DFT results

With PBE, we obtain for Al2AsSb (space group P3m1) an E_form of -0.3 eV atom⁻¹.
Calculations on Mn4SiO7 (space group P63) with PBE+U yield an E_form of -2.3 eV atom⁻¹.
With r2SCAN, we obtain for Mn5FeSn2 (space group Amm2) (remark: doubtful: it includes the strain energy of another functional's geometry) an E_form of 0.2 eV atom⁻¹.
With PBEsol, we obtain for VNiSi (space group F-43m) an E_form of -0.4 eV atom⁻¹.
Calculations on K2Cr2Ga2O7 (space group P-3m1) with PBE+U yield an E_form of -1.9 eV atom⁻¹.
Calculations on Sr2MnAlF9 (space group P21) with PBE+U yield an E_form of -3.8 eV atom⁻¹.
With PBE, we obtain for AgAlO2 (space group P3m1) an E_form of -1.6 eV atom⁻¹.
With r2SCAN, we obtain for GeBi2Sb2Se7 (space group P3m1) (remark: doubtful: it includes the strain energy of another functional's geometry) an E_form of -0.3 eV atom⁻¹.
Calculations on GaAl2BN4 (space group Pm) with revPBE+D3(BJ) (remark: doubtful: it includes the strain energy of another functional's geometry) yield an E_form of -1.0 eV atom⁻¹.
With rSCAN, we obtain for CuAlSi2O6 (space group C2/c) (remark: doubtful: it includes the strain energy of another functional's geometry) an E_form of -2.6 eV atom⁻¹.
With PBE+D4, we obtain for Ag2TeO3 (space group Pma2) (remark: doubtful: it includes the strain energy of another functional's geometry) an E_form of -0.4 eV atom⁻¹.
With PBEsol, we obtain for CrTiCN (space group P4/mmm) (remark: not the ground state; doubtful: it includes the strain energy of another functional's geometry) an E_form of -0.8 eV atom⁻¹.
Calculations on Al2Ta (space group P6/mmm) with RPBE yield an E_form of -0.1 eV atom⁻¹.
With PET-OMAD-S (machine-learned potential), we obtain for ordered Cd0.75Zn0.25Te (space group P3m1) an E_form of -0.4 eV atom⁻¹.
Calculations on Na2PO8Cl (space group P3) with PBEsol yield an E_form of -1.1 eV atom⁻¹.
Calculations on Al5In3P2Bi2Sb4 (space group Cm) with r2SCAN (remark: doubtful: it includes the strain energy of another functional's geometry) yield an E_form of -0.2 eV atom⁻¹.
Calculations on GeTe (space group P63/mmc) with PET-OMat-S (machine-learned potential) (remark: doubtful: it includes the strain energy of another functional's geometry) yield an E_form of 0.0 eV atom⁻¹. Measurements on GeTe (R3m) find a formation enthalpy of -33.4 kJ/mol (298 K).
Calculations on Cu3GeTe (space group Pmmm) with PET-OMAD-S (machine-learned potential) yield an E_form of 0.4 eV atom⁻¹.
With SevenNet-l3i5 (machine-learned potential), we obtain for YSc2InN4 (space group I-4m2) an E_form of -1.3 eV atom⁻¹.
With SevenNet-l3i5 (machine-learned potential), we obtain for Ba3In2O6 (space group I4/mmm) an E_form of -2.1 eV atom⁻¹.
Calculations on ordered CdCl1.5Br0.5 (space group P-6m2) with r2SCAN yield an E_form of -1.1 eV atom⁻¹.
Calculations on FeCo7 (space group Cmm2) with PBEsol (remark: doubtful: it includes the strain energy of another functional's geometry) yield an E_form of 0.0 eV atom⁻¹.
Calculations on HfTiMo2Si4 (space group Pm) with PBEsol yield an E_form of -0.6 eV atom⁻¹.
Calculations on Lu2Pd2Pb (space group P4/mbm) with WC yield an E_form of -0.8 eV atom⁻¹.
Calculations on Cu2NbN2Br (space group P-6m2) with LDA yield an E_form of -0.4 eV atom⁻¹.
With LDA, we obtain for GeBi2Sb2Te7 (space group P3m1) (remark: doubtful: it includes the strain energy of another functional's geometry) an E_form of -0.2 eV atom⁻¹.
Calculations on Pt3Ni4 (space group Cm) (FM) with LDA (remark: doubtful: it includes the strain energy of another functional's geometry) yield an E_form of 0.0 eV atom⁻¹.
Calculations on RuFeCoSi (space group F-43m) with MACE-MPA-0 (machine-learned potential) yield an E_form of -0.3 eV atom⁻¹.
Calculations on shandite Ni3Sn2S2 with r2SCAN yield an E_form of -0.4 eV atom⁻¹.
Calculations on A15 Ta3Ge with revTPSS (remark: doubtful: it includes the strain energy of another functional's geometry) yield an E_form of -0.2 eV atom⁻¹.
With PBE, we obtain for Fe2Pt3Ni3 (space group P4mm) (remark: doubtful: it includes the strain energy of another functional's geometry) an E_form of -0.1 eV atom⁻¹.
With PBEsol, we obtain for B2AsSb (space group R3m) an E_form of 0.2 eV atom⁻¹.